First-principles data

crystal  symmetry  case  method  lattice strain Δd/d0 of the (10-10) planes [%]
rhombohedral In3Al2As3Sb2  R3m  +1.5% equibiaxial strain in (10-10)  r2SCAN meta-GGA  -1.052